Calculated properties

reaction Ru(C6H6)(chd)* → Ru(cyclo[CCHCHCHCHCH])(chd)* + H* on Ru(0001) precovered with 1.3 C6H6 per nm², 1.59 nm² cell, chd: 1,3-cyclohexadiene by r2SCAN+rVV10//rev-vdW-DF2 (remark: the same calculation in rev-vdW-DF2 missed its lab check on clean surfaces' barriers; the barrier may be too high, as the path starts above the reactants' lowest state) → activation energy from the adsorbed reactant 0.66 eV, Ea of the reverse step, with the products adsorbed apart as the reference 3.25 eV